La8 Sb3 Sn1 Te4 [R-3m, #166], neutral missing lanthanum atom (next to 3 Sb and 3 Te), 32-atom cell
functional: HSE06 hybrid DFT
DOS within ~0.4 eV of EF: 0.236 states/eV per atom

Ag2 Au5 Zr1 [I4/mmm, #139]
functional: MS1
DOS within ~0.4 eV of EF: 0.359 states/eV per atom

Ge4 Mg1 Pd3 Sr2 [C222, #21], lanthanum-for-strontium substitution, 1 in 6
functional: EV93
DOS within ~0.4 eV of EF: 0.476 states/eV per atom

Ba1 Nb6 O9 Zn1 [Pmm2, #25], middle pair
functional: HSE12s
DOS within ~0.4 eV of EF: 0.178 states/eV per atom